BLYP gives MgZn3Sc4 (space group R-3m, #166) (remark: doubtful: it includes the strain energy of another functional's geometry) an energy of formation of -0.3 eV/atom.